Simulation summary

crystal & case & theory & remark & result \\
\hline
SiMe4 adsorbed on amorphous SiO2 with 4.1 OH per nm² & coverage 0.69 per nm², intact & RPBE-D3//r²SCAN+rVV10 & the same calculation in r2SCAN+rVV10 missed its lab check; one small patch, and a learned potential made the glass; the surface is metastable, as it has a lower form & energy of adsorption, negative when adsorption is favorable -0.63 eV \\
Me2S2 adsorbed on hydroxylated α-Al2O3(0001), with 15.3 bridging OH per nm² & coverage 0.73 per nm², intact & ωB97M-V//r²SCAN+rVV10 & not checked against measurements & energy of adsorption, negative when adsorption is favorable -0.61 eV \\
MoO2I2(ads) on Al-precovered Mo(321) with an Al areal density of 5.4 × 10^14 cm⁻² & in-plane cell area 1.11 nm² & RPBE//rev-vdW-DF2 & the same calculation in rev-vdW-DF2 missed its lab check on clean surfaces; it may split as it lands & Ead (negative = bound) -3.58 eV; coverage-induced change in adsorption energy from the clean surface (positive if weaker) 1.23 eV \\
WCl5 adsorption on Si(100)-2×1 with a single H on each atom of every dimer & 0.85 intact molecules per nm² & HSE06-D3//r²SCAN+rVV10 & not checked against measurements & energy of adsorption, negative when adsorption is favorable -1.06 eV \\
acetylacetone (enol) adsorbed on chlorinated monoclinic HfO2(-111), with 2.3 terminal Cl and 6.9 bridging Cl per nm² & 0.76 intact molecules per nm² & r²SCAN+rVV10 & not checked against measurements & energy of adsorption, negative when adsorption is favorable -0.56 eV \\
1,3-cyclohexadiene adsorbed on Ru(0001) & chd: 1,3-cyclohexadiene & RPBE//rev-vdW-DF2 & the same calculation in rev-vdW-DF2 missed its lab check & Ead (negative = bound) -0.72 eV; formation energy with CH4(g) and H2(g) as reference states 6.54 eV \\